Computed values

tetragonal Sr₂Fe₂OS₂Cl₂ in I4/mmm, no. 139 by r2SCAN+SOC -> computed band gap 0.0 eV
Cu2CaGeTe4 in I-42m, -0.8% biaxial strain in the (100) plane by hybrid DFT (HSE06) -> computed band gap 1.4 eV
orthorhombic Ba₂Br₅ in Ibam, no. 72, under biaxial strain of -2.25% in the (001) plane, other dimensions fixed by r2SCAN+SOC -> computed band gap 0.0 eV
tetragonal FeSb₂ in I4/mcm, no. 140 by DFT-LDA -> magnetic moment per atom 0.7 μB/atom
tetragonal Sc₂TiInO in P4/mmm, no. 123, lattice fixed to that of Sc₂TiAlO by r2SCAN+D3(BJ) -> magnetic moment per atom 0.2 μB/atom
Zr2InN in P63/mmc, +0.75% uniaxial strain along [0001] by DFT (PBEsol) -> computed band gap 0.0 eV
trigonal Be₄Zn₄S₇Se in P3m1, no. 156 by DFT (r2SCAN) -> computed lowest direct bandgap 3.548 eV
RuIrNiAl3 in P4mm by r2SCAN+rVV10 -> E_form -0.8 eV atom⁻¹
tetragonal BeCdSn₂Bi₄ in I4̄, no. 82 by TASK -> density of electronic states g(E) within roughly 0.2 eV on either side of the Fermi level 0.032 states/eV per atom
monoclinic GaAl₃N₃As in Cm, no. 8 by DFT (r2SCAN) -> V/N 13 Å³ per atom
RbSbO2 in C2/c by DFT (r2SCAN) -> calculated density 4.709 g cm⁻³, nearest-neighbor distance averaged over all atoms 2.184 Å, a-axis lattice constant 7.999 Å, lattice parameter b 9.022 Å, lattice constant c 5.596 Å, conventional-cell β 123.3 deg
hexagonal Sc₂ZnAl₃ in P6₃/mmc, no. 194 by hybrid DFT (HSE06) -> minimum optical phonon frequency ω_min at the Γ point (imaginary modes negative) 103.9 cm^-1
Al4PAs3 in R3m, at 2 GPa by DFT (PBEsol) -> V/N 22 Å³ per atom
Ti3Pb in Cmcm by SevenNet-0 (machine-learned potential) (remark: doubtful) -> V/N 19 Å³ per atom
HfZrMoRh in P4mm, at 6 GPa by DFT (r2SCAN) -> volume change -3.210 %
ZrAg3 in P63/mmc by EAM (force field) (remark: without LO-TO splitting) -> maximum zone-center phonon frequency (no LO-TO splitting) 195 cm^-1
tetragonal Pt₂Si in I4/mmm, no. 139, uniaxial strain ∥ [001]: -1% by MACE-MPA-0 (machine-learned potential) (remark: without LO-TO splitting) -> maximum zone-center phonon frequency (no LO-TO splitting) 307 cm^-1
cubic FrCsAgAlCl₆ in F4̄3m, no. 216 by N12-SX -> computed lowest direct bandgap 3.628 eV
tetragonal CsKGa₂S₄ in I422, no. 97 by HSE06+BSE -> RI at 589 nm (incl. excitons) 2.336
Hf₂InC MAX phase, at p = 4 GPa by hybrid DFT (HSE06) -> density of electronic states g(E) within roughly 0.2 eV on either side of the Fermi level 0.197 states/eV per atom
tetragonal Li₂InAlSe₄ in I4̄, no. 82 by DFT (PBEsol) -> E_form -1.0 eV atom⁻¹
tetragonal RbNa₂SbO₄ in I4̄2m, no. 121 by DFT (r2SCAN) (remark: doubtful) -> hole effective mass (harmonic mean over directions) 3.483 m0
tetragonal MgSc₂Ti in P4/mmm, no. 123 by hybrid DFT (HSE06) -> density of electronic states g(E) within roughly 0.2 eV on either side of the Fermi level 0.552 states/eV per atom, average band velocity magnitude at E_F 3.124 10⁵ m/s
Hf2ZrS4Se2 in P3m1 by vdW-DF-cx -> effective mass of electrons 0.50 m0